DFT results

When the reaction Ru(C6H6)(chd)* → Ru(cyclo[CCHCHCHCHCH])(chd)* + H* on Ru(0001) precovered with 7.5 O per nm² (1.59 nm² cell, chd: 1,3-cyclohexadiene) is calculated with rev-vdW-DF2 (remark: this method missed its lab check on clean surfaces' barriers; the barrier may be too high, as the path starts above the reactants' lowest state), the activation barrier from the adsorbed reactant is 0.91 eV and the energy of the transition state less that on the clean surface, both relative to the gas is 0.55 eV.
When *SiH2F2 → *SiHF2 + *H over Mo(321) is calculated with rev-vdW-DF2 (remark: this method missed its lab check; it probably has a faster way to split), the activation barrier from the adsorbed reactant is 0.01 eV and the energy of the transition state relative to the gas-phase reactant is -2.01 eV.